Calculated properties

formula	system	theory	remark	log10(k_rev/s⁻¹) with zero-point energy correction at 125 °C	log10(k_rev/s⁻¹) with zero-point energy correction at 400 °C
regular Si-O bond in the near-interface region of SiO2 on the polar surfaces of Al0.25Ga0.75N	1.4 Å into the amorphous SiO2 from interface 2, the N face, (000-1), of Al0.25Ga0.75N against SiO2, total charge 0, reaction: Si-O + H2 → Si-H + H-O	HSE06 + transition-state theory with a kT/h prefactor	one path at one site in one model; the bonds that change differ from those named; the products have a lower arrangement; not checked against measurements	-1.5	4.6
Ge dangling bond back-bonded to two Ge and one O near the Al2O3/Ge(001) interface	0.9 Å into the Ge from interface 1, the upper (001) face of Ge against Al2O3, total charge 0, reaction: Ge• + HF → Ge-F + H	RPBE + transition-state theory with a kT/h prefactor	one path at one site in one model; the released atom ends up bonded, not free; the products have a lower arrangement; a carrier stays in the bands, so the reacting atoms have another charge; not checked against measurements	1.4	6.3